DFT results

* θ-aluminum oxide, N dopant on an O site (NO), O site with Al coordination number 3 and average bond distance 1.79 Å, supercell moment 1 μB for charge 0, 0 μB for charge -1, metastable atomic arrangement for charge -1: DD-r2SCAN (remark: such values missed their lab check) vertical emission energy if radiative (electron capture at charge 0) 2.65 eV, vertical photoionization energy (electron release from charge -1) 5.44 eV, vertical emission energy if radiative (hole capture at charge -1) 3.22 eV, vertical photoionization energy (hole release from charge 0) 6.00 eV
* rutile titania, Re dopant on a Ti site (ReTi), μ<sub>tot</sub>(q = 0) = 3 μB, μ<sub>tot</sub>(q = -1) = 4 μB: DD-r2SCAN (remark: the spin is unsure; depends on the cell's size; the host also self-traps holes; such values missed their lab check) vertical emission energy if radiative (hole capture at charge -1) 2.34 eV
* InGaZnO<sub>4</sub> (IGZO) in No. 10, Al-O pair (Al<sub>Ga</sub>–O<sub>i</sub>), ordered cation arrangement, net magnetization 1 μB (q = +1), 0 μB (q = 0): DD-r2SCAN (remark: such values missed their lab check) vertical emission energy if radiative (electron capture at charge +1) 1.23 eV, vertical photoionization energy (hole release from charge +1) 2.86 eV
* beta-gallium(III) oxide in No. 12, Ti-H pair (Ti<sub>Ga</sub>–H<sub>i</sub>), Ga site with O coordination number 6 and average bond distance 2.00 Å, supercell moment 0 μB for charge +2, 1 μB for charge +1, metastable atomic arrangement for charge +1: HISS (remark: the pair isn't bound at some charges; such values missed their lab check) vertical emission energy if radiative (electron capture at charge +2) 0.79 eV, vertical photoionization energy (electron release from charge +1) 3.15 eV
* 4H-silicon carbide in No. 186, C-vacancy pair (CSi–VSi), on a hexagonal Si lattice site and a quasi-cubic Si lattice site, respectively, total spin moment 3 μB in the -1 charge state and 2 μB in the -2 charge state: HISS (remark: the spin is unsure; such values missed their lab check) vertical emission energy if radiative (electron capture at charge -1) 0.54 eV, vertical photoionization energy (electron release from charge -2) 1.33 eV, vertical emission energy if radiative (hole capture at charge -2) 2.35 eV, vertical photoionization energy (hole release from charge -1) 3.14 eV
* baddeleyite-type hafnia, Ca-H pair (Ca<sub>Hf</sub>–H<sub>i</sub>), μ<sub>tot</sub>(q = 0) = 1 μB, μ<sub>tot</sub>(q = -1) = 0 μB: DD-r2SCAN (remark: one charge is never the lowest (negative U); such values missed their lab check) vertical emission energy if radiative (electron capture at charge 0) 3.88 eV
* HfZrO<sub>4</sub> (HZO) in No. 7, La-vacancy pair (LaZr–VO), at an O site coordinated by 1 Hf and 2 Zr (mean distance 2.11 Å), magnetic moment 1 μB in charge state -2 and 0 μB in charge state -3: DD-r2SCAN (remark: one charge is never the lowest (negative U); the host also self-traps holes; such values missed their lab check) vertical emission energy if radiative (hole capture at charge -3) 4.82 eV
* quartz (silicon dioxide) in No. 154, Ag dopant on a Si site (AgSi), μ<sub>tot</sub>(q = +1) = 2 μB, μ<sub>tot</sub>(q = 0) = 1 μB: r²SCAN (remark: the same atoms are lower as another defect; one charge would lose its carrier to a band; such energies were too low in their lab check) vertical emission energy if radiative (electron capture at charge +1) 5.97 eV, vertical photoionization energy (hole release from charge +1) 0.64 eV